Q: What does r²SCAN give for the (110) surface of titanium iron boride TiFe2B4 (space group Immm)?
A: The electron work function is 4.57 eV.

Task: estimate the r²SCAN result for chalcopyrite AgInS2.
Answer: r2SCAN high-frequency relative permittivity 6.64

Task: estimate the r²SCAN result for the (170) surface of Ba3Au2Sn3 (space group Cmcm) (remark: perhaps lowered by a distortion).
Answer: surface energy 0.56 J m⁻²

Task: estimate the r²SCAN result for a (210)-oriented intermetallic ScNi2 surface (space group Fd-3m) (spin-restricted).
Answer: surface energy 2.12 J m⁻²

Q: What does HSE06 give for Li2MgSiTe4 (space group I-42m)?
A: The mean atomic volume is 30.2 Å³/atom.

Task: estimate the PBEsol, with independent particles result for the barium gold antimonide BaAuSb (space group P6_3/mmc) (gap: HSE06, wavelength: 365, period: 100, width: 30, height: 150).
Answer: film refractive index at 365 nm 2.51 and thin-film extinction coefficient (k) at λ = 365 nm 1.98

Q: What does r²SCAN give for RbNa2AsO4 (space group I-42m)?
A: The density is 3.60 g/cm^3, the energy relative to the most stable decomposition products is 1 meV/atom and the cohesion energy is 4.01 eV per atom.

Task: estimate the r2SCANh result for ordered BaHf0.125Ti0.875O3 (space group I4mm).
Answer: computed electronic band gap Eg with SOC included 3.11 eV, density 6.35 g/cm^3 and energy relative to the most stable decomposition products 6 meV/atom

Task: estimate the r²SCAN result for the lutetium manganese aluminum germanide LuMn6AlGe5 (space group P-6m2).
Answer: magnetic moment per atom 0.00 μB per atom

Task: estimate the Boltzmann equation in r2SCAN result for MgAl2SiN4 (space group I-42m).
Answer: fractional contribution of intermode tunnelling to κph at room temperature from the phonon Boltzmann equation in r2SCAN 0.15 %, κph anisotropy ratio (max/min, 300 K, r2SCAN-BTE) 1.06, lattice thermal conductivity along the least conductive direction at room temperature (BTE, r2SCAN) 119.09 W/(m K), r2SCAN Boltzmann-equation mean phonon linewidth relative to frequency at room temperature 0.23 % and isotropic average of the lattice thermal conductivity at room temperature at the r2SCAN level 123.64 W/(m K)

Q: What does the Bethe-Salpeter equation for an X-ray absorption spectrum (on r2SCAN's bands) give for Al2(C8H22N2)(PO4)2F2 (space group P-1) (remark: at one of O's 4 sites)?
A: The BSE-calculated cross-section σ at the first peak of the oxygen K-edge NEXAFS spectrum is 3.18 Mb.

Task: estimate the r²SCAN result for kotulskite (PdTe) (space group P6_3/mmc).
Answer: b* (yellowness/blueness) 13, ratio of the second-largest to the largest principal plasma energy 0.76, plasmonic quality factor −ε1/ε2 at 633 nm 1.15 and polarised reflectance contrast ΔR at 633 nm 11 points

Task: estimate the r2SCAN+U+rVV10 result for the gallium molybdenum oxide Ga2Mo3O12 (space group Pbcn).
Answer: mean atomic volume 15.5 Å³/atom

Task: estimate the HSE06 result for the cesium mercury iodide Cs3HgI5 (space group Pbca).
Answer: computed energy band gap 3.06 eV

Task: estimate the PBEsol result for Sr7In3O2 (space group Cmmm).
Answer: bulk modulus B 40 GPa

Q: What does r²SCAN give for the barium bismuth iridium oxide Ba2BiIrO6 (space group R-3)?
A: The mean atomic volume is 15.3 Å³/atom.

Task: estimate the r²SCAN result for the copper beryllium gallium telluride CuBe2GaTe4 (space group I-4) (temperature: 300).
Answer: highest principal lattice thermal conductivity (LTC) at room temperature from an r2SCAN phonon BTE calculation 18.16 W/(m K), r2SCAN-BTE orientationally averaged lattice thermal conductivity at room temperature in the isotopically pure limit 18.51 W/(m K), 4-phonon to total scattering rate ratio for heat-carrying modes (phonon BTE, r2SCAN, 300 K) 9.0 %, Λ at κ_cum/κL = 0.5 (r2SCAN phonon BTE, 300 K) 226.6 nm, lattice contribution to the thermal conductivity along a at room temperature (Boltzmann transport, r2SCAN functional) 18.16 W/(m K) and lattice thermal conductivity along the b axis at room temperature (BTE, r2SCAN) 18.16 W/(m K)

As measured, MoGe2 (I4/mmm) has a density of 8.91 g/cm³ (β, MoSi2 type, calculated from X-ray cell).
Q: What does r²SCAN give for tetragonal MoGe2?
A: The density is 8.88 g/cm^3, the energy relative to the most stable decomposition products is 47 meV/atom, the cohesion energy is 4.56 eV per atom and the total density of states (TDOS) at EF is 0.12 per eV per atom.

Task: estimate the r2SCAN+U result for double perovskite Ca2FeWO6.
Answer: mean atomic volume 11.8 Å³/atom

Task: estimate the r2SCAN+U result for NaTi(HPO4)(PO4) (space group Pc) (temperature: 300).
Answer: c-axis lattice thermal conductivity at room temperature from the Boltzmann transport equation with r2SCAN+U 2.18 W/(m K)

Task: estimate the r²SCAN result for the titanium molybdenum silicide TiMo2Si6 (space group C222).
Answer: magnetic moment per atom 0.00 μB per atom

Task: estimate the HSE06 result for the silver magnesium indium selenide AgMg2InSe4 (space group I-42m).
Answer: computed energy band gap 2.21 eV

Task: estimate the r²SCAN result for intermetallic Y12Co6Al (space group Im-3).
Answer: shear modulus 32 GPa and E 80 GPa

Q: What does Boltzmann equation in r2SCAN+U give for the calcium copper fluoride CaCuF4 (space group I4/mcm)?
A: The κC/(κP + κC) at room temperature (r2SCAN+U phonon BTE) is 10.39 % and the mean relative phonon linewidth at room temperature (BTE, r2SCAN+U) is 3.01 %.